Computed values

Compound  Case  Method  Remark  Mean bond length of O bound to 3 cations (at the polarization's negative face) [Å]  Mean Bader charge of O bound to 3 cations (at the polarization's negative face) [e]  Mean bond length of OH bound to 1 cation (at the polarization's negative face) [Å]  Mean Bader charge of OH bound to 1 cation (at the polarization's negative face) [e]  Mean bond length of OH bound to 2 cations (at the polarization's negative face) [Å]  Mean Bader charge of OH bound to 2 cations (at the polarization's negative face) [e]
slab model of the orthorhombic Pca21 ZrO2 (101) surface (free-standing, 8 cation layers)  P along [001], double-sided H2O adsorption (1 per face) with 1 H⁺ removed at P+ and re-adsorbed at P−, all per 37 Å² cell  r2SCAN+rVV10  not checked against measurements  2.13  -1.32  2.03  -0.68  2.20  -0.70